* Ba8Ni6N7 (C2/c), (11-1) surface, ending in Ni (out of BaNi) over half a plane of Ba, Ba (out of BaNi) and N, from the bulk band edges: r²SCAN ionisation energy 2.32 eV
* pseudowollastonite (CaSiO3) (C2/c), (010) surface, ending in Ca4Si2O10 over 2 Si, from the bulk band edges: HSE06 ionisation energy 7.56 eV
* orthorhombic YBO$_2$Te (100) (Cmc2$_1$, No. 36), top layer YBO$_2$Te, then YBO$_2$Te, from the bulk band edges: r²SCAN ionisation energy 4.31 eV
* trigonal BaZn$_2$V$_2$O$_8$ (0001) (P$\bar{3}$, No. 147), top layer a half-occupied layer of Ba, then 3 O, from the bulk band edges: HSE06 ionisation energy 6.08 eV
* BaPdS2 (Cmcm), (010) surface, ending in Ba over 2 S, from the bulk band edges: r²SCAN+rVV10 ionisation energy 3.48 eV
* ZnSO4 (Cmcm), (110) surface, ending in O over S and 2 O, from the bulk band edges: r²SCAN ionisation energy 10.22 eV
* monoclinic CsUVO$_6$ (100) (P2$_1$/c, No. 14), top layer Cs, then O, from the bulk band edges: r²SCAN ionisation energy 4.77 eV
* monoclinic BiNbO$_4$ (bismuth niobate) (C2/c, No. 15), (111) slab, top layer O, then O and BiO$_2$, from the bulk band edges: r²SCAN ionisation energy 7.47 eV